{"compound": "amorphous InGaZnO4 of low density (4.75 g/cm³)", "system": "Ga atom (bonded to 4 O; 2.35 Å from the defect) at interstitial H (charge -1; as a hydroxyl; nearest metals Ga at 2.4 Å, Ga at 2.5 Å, Zn at 2.5 Å, Zn at 3.2 Å and In at 3.4 Å)", "method": "HSE06 on r2SCAN geometries", "remark": "such values missed their lab check; a learned potential made the glass; metals trap two of the electrons, and in HSE06 such forms are almost never as stable as charge +1; includes a lasting rearrangement of the glass", "quadrupole interaction constant C_Q of the ⁷¹Ga nucleus [MHz]": 22.4}